Simulation summary

compound  space group  theory  field gradient Vzz (Ca) [×10²¹ V/m²]  field gradient's asymmetry (Ca)  quadrupole coupling size (Ca) [MHz]  highest NQR line (Ca) [MHz]
RbTlCaBr4  I4mm  r2SCAN+rVV10  -0.189  0.00  0.186  0.040